Calculated properties

| formula | symmetry | method | result |
|---|---|---|---|
| SrCaTi2N4 | P4mm | DFT-r2SCAN | distance between the nearest titanium and nitrogen atoms 1.82 Å; distance between the nearest calcium and nitrogen atoms 2.44 Å; distance between the nearest strontium and nitrogen atoms 2.52 Å |
| ordered Cs0.5Na0.5TlCl2 | Imma, No. 74 | r2SCAN+rVV10 | distance between the nearest sodium and chlorine atoms 2.89 Å; distance between the nearest thallium and chlorine atoms 3.11 Å; distance between the nearest cesium and chlorine atoms 3.28 Å |
| Gd4CrOS6 | Cc | DFT-r2SCAN | distance between the nearest gadolinium and oxygen atoms 2.27 Å; distance between the nearest chromium and sulfur atoms 2.43 Å; distance between the nearest gadolinium and sulfur atoms 2.68 Å |
| Ba4SnI4 | C2/m, No. 12 | r2SCAN+rVV10 | distance between the nearest barium and tin atoms 3.33 Å; distance between the nearest barium and iodine atoms 3.51 Å |
| Fe3Pd | Fm-3m | DFT-r2SCAN | NN Fe–Fe separation 2.56 Å; distance between the nearest iron and palladium atoms 2.56 Å |
| C44H32 | P-1 | r2SCAN+rVV10 | distance between the nearest carbon and hydrogen atoms 1.08 Å; NN C–C separation 1.22 Å |
| Sr2Pd3AuSn4 | P-4m2, No. 115 | DFT-r2SCAN | distance between the nearest palladium and tin atoms 2.66 Å; distance between the nearest gold and tin atoms 2.72 Å; distance between the nearest strontium and tin atoms 3.54 Å |
| CoPd3Cu2 | P4/mmm, No. 123 | DFT-r2SCAN | distance between the nearest palladium and copper atoms 2.61 Å; distance between the nearest cobalt and palladium atoms 2.62 Å |
| Tl2ZnSiTe4 | I-42m, No. 121 | r2SCAN+rVV10 | distance between the nearest silicon and tellurium atoms 2.54 Å; distance between the nearest zinc and tellurium atoms 2.68 Å; NN Tl–Tl separation 3.39 Å |
| RaFeO3 | R3m, No. 160 | r2SCAN+U | distance between the nearest iron and oxygen atoms 1.81 Å; distance between the nearest radium and oxygen atoms 2.91 Å |
| Pb5InBr11 | C2/m, No. 12 | r2SCAN+rVV10 | distance between the nearest lead and bromine atoms 2.96 Å; distance between the nearest indium and bromine atoms 3.68 Å |
| Mg3InGa | P2_1/m, No. 11 | DFT-r2SCAN | distance between the nearest magnesium and gallium atoms 2.93 Å; distance between the nearest magnesium and indium atoms 3.00 Å |